r²SCAN run on Ca2IrH5 [I4mm] finished: hydrostatic piezoelectric charge coefficient = 1.1 pC/N, minimum principal piezoelectric strain coefficient for a field along the polar axis = -0.6 pC/N, largest shear component of the piezoelectric tensor d_ij = 2.6 pC/N, maximum thickness-shear electromechanical coupling coefficient k² = 0.2 %
r2SCAN+rVV10 run on BiO6Sb3 [#166] finished: mean atomic volume = 17 Å3/atom
r²SCAN run on O6Pb3Ti [#100] finished: mean atomic volume = 15 Å3/atom
r2SCAN+rVV10 run on MnS [#194] finished: largest principal effective mass of holes = 0.60 m0, VB1–VB2 splitting at the VBM = 0.00 eV, minimum interband spacing to the next-higher band over near-edge electron states = 1.58 eV, closest approach in energy of the top valence band to the next lower band around the VBM = 0.00 eV
r2SCAN+rVV10 run on GaNa3NiSi [#164] finished: flat-surface solar absorptance = 26 %, −Re(ε)/Im(ε) at a wavelength of 555 nm = 1.25, 555 nm reflectivity = 61 %, daylight transmittance at a film thickness of 10 nm = 66 %, variation of reflectance R with polarisation at 555 nm = 0 points, ω_p,mid/ω_p,max (principal values) = 1
r2SCAN+rVV10 run on half-Heusler BiCoHf [#216] finished: density = 12.89 g cm⁻³, decomposition energy (negative if stable) = -66 meV per atom, cohesive energy E_c = 5.08 eV per atom
DD-RSH-CAM with spin-orbit coupling run on Na5SbS4I2 [Amm2] finished: calculated band gap = 3.9 eV
r2SCAN+D4 run on HfSbTe [Immm] finished: mean atomic volume = 25 Å3/atom